1. trigonal PbZnSSe in P3m1, #156, at the lattice parameters of CdZnSSe: PET-OMat-S (machine-learned potential) lowest Γ-point phonon frequency excluding acoustic modes (imaginary reported as negative) -30.67 cm^-1
2. tetradymite-type Sb2SeTe2, +3.6% strain applied along the [0001] axis: PET-MAD-S 1.6+D3(BJ) (machine-learned potential) lowest Γ-point phonon frequency excluding acoustic modes (imaginary reported as negative) 42.71 cm^-1
3. L10 PtZn in P4/mmm, #123, biaxially strained by -3.6% in the (001) plane: MACE-MPA-0 (machine-learned potential) lowest Γ-point phonon frequency excluding acoustic modes (imaginary reported as negative) 133.0 cm^-1
4. rhombohedral Hf2ZrNb2N5 in R-3m, #166: MACE-MPA-0 (machine-learned potential) lowest Γ-point phonon frequency excluding acoustic modes (imaginary reported as negative) 71.99 cm^-1
5. CuSnO2, sheet, +0.8% biaxial strain in its plane: DFT (PBEsol) lowest Γ-point phonon frequency excluding acoustic modes (imaginary reported as negative) 151.2 cm^-1
6. hexagonal Y2MoN2O2 in P-6m2, #187: MACE-MPA-0 (machine-learned potential) lowest Γ-point phonon frequency excluding acoustic modes (imaginary reported as negative) -112.7 cm^-1
7. orthorhombic titanium monosilicide (TiSi) in Cmmm, #65, at 5 gigapascals: DFT-LDA lowest Γ-point phonon frequency excluding acoustic modes (imaginary reported as negative) 158.1 cm^-1
8. tetragonal YScAlN3 in I4mm, #107: DFT (PBEsol) lowest Γ-point phonon frequency excluding acoustic modes (imaginary reported as negative) -199.5 cm^-1
9. rhombohedral ordered AlP0.5As0.5 in R3m, #160, biaxially strained by -2.4% in the (0001) plane: DFT (PBE) lowest Γ-point phonon frequency excluding acoustic modes (imaginary reported as negative) 87.24 cm^-1, one-third of the trace of the high-frequency dielectric tensor 8.719
10. trigonal Al3PAs2 in P3m1, #156: DFT (PBE) lowest Γ-point phonon frequency excluding acoustic modes (imaginary reported as negative) 68.43 cm^-1, one-third of the trace of the high-frequency dielectric tensor 9.027, direction-averaged n(0) 3.005, linear birefringence (e-ray index minus o-ray index) -0.002
11. monoclinic In4GaAlP6 in Cm, #8: DFT (PBEsol) lowest Γ-point phonon frequency excluding acoustic modes (imaginary reported as negative) 51.46 cm^-1
12. gallium(III) arsenide (GaAs), strained +4.5% in shear between [110] and [001]: GFN1-xTB (tight binding) lowest Γ-point phonon frequency excluding acoustic modes (imaginary reported as negative) 203.6 cm^-1
13. MgCdGe in I-4m2: SevenNet-0 (machine-learned potential) (remark: doubtful: it relaxed to a cell whose proportions differ from the given one's by over 8%) lowest Γ-point phonon frequency excluding acoustic modes (imaginary reported as negative) 53.47 cm^-1
14. Zn2SSe in P3m1, +2% biaxial strain in the (0001) plane: SevenNet-0 (machine-learned potential) lowest Γ-point phonon frequency excluding acoustic modes (imaginary reported as negative) 67.51 cm^-1
15. wurtzite AlN in P63mc, +0.8% biaxial strain in the (11-20) plane: PBE+D3 lowest Γ-point phonon frequency excluding acoustic modes (imaginary reported as negative) 235.7 cm^-1
16. cubic Ba2LaNbO6 in Fm-3m, #225: PET-OMat-S (machine-learned potential) lowest Γ-point phonon frequency excluding acoustic modes (imaginary reported as negative) -133.2 cm^-1
17. monoclinic PtPd2NiSi4 in Pm, #6: PET-OMat-S (machine-learned potential) lowest Γ-point phonon frequency excluding acoustic modes (imaginary reported as negative) 74.55 cm^-1
18. HfTi3O8 in C2/m: SevenNet-l3i5 (machine-learned potential) lowest Γ-point phonon frequency excluding acoustic modes (imaginary reported as negative) -166.8 cm^-1
19. monoclinic YGaAl2N4 in Pm, #6: r2SCAN meta-GGA lowest Γ-point phonon frequency excluding acoustic modes (imaginary reported as negative) 125.0 cm^-1, one-third of the trace of the high-frequency dielectric tensor 5.300, direction-averaged n(0) 2.302
20. CaC2-type barium acetylide: DFT (PBEsol) lowest Γ-point phonon frequency excluding acoustic modes (imaginary reported as negative) 152.4 cm^-1, one-third of the trace of the high-frequency dielectric tensor 3.615, direction-averaged n(0) 1.901, linear birefringence (e-ray index minus o-ray index) 0.143
21. tetragonal SrHfO3 in I4/mcm: DFT (PBEsol) lowest Γ-point phonon frequency excluding acoustic modes (imaginary reported as negative) -71.02 cm^-1, one-third of the trace of the high-frequency dielectric tensor 4.444, direction-averaged n(0) 2.108, linear birefringence (e-ray index minus o-ray index) 0.033
22. monoclinic SrC2N2O2 in C2/c, #15: SevenNet-l3i5 (machine-learned potential) lowest Γ-point phonon frequency excluding acoustic modes (imaginary reported as negative) 60.06 cm^-1
23. Sc2Mn2N3Cl3 in P-6m2: PET-OMat-S (machine-learned potential) lowest Γ-point phonon frequency excluding acoustic modes (imaginary reported as negative) -32.01 cm^-1
24. tetragonal MgZr2N3I in P4/mmm, #123: PET-OMAD-S (machine-learned potential) lowest Γ-point phonon frequency excluding acoustic modes (imaginary reported as negative) 39.37 cm^-1